First-principles data

When Hf2TiO6 (C2/m) is calculated with DFT-HSE06 (remark: doubtful: it includes the strain energy of another functional's geometry), the energy relative to the composition-weighted average of HfO2 and TiO2 in their C2/m forms is 9.698 meV/atom.